Q: What does finite-field PBEsol give for those unreacted O-H bonds that were held in place (4 per cell) around the step O-H* + SiMe3(OEt) → O-SiMe2(OEt)* + CH4 on low-cristobalite SiO2(101) (single-silanol coverage: 4.9 nm⁻²) (1.6 nm² cell) (remark: not checked against measurements; each bond is taken as a local mode)?
A: The total IR intensity of their stretching modes before the reaction step (electric field normal to the surface) is 24 km/mol.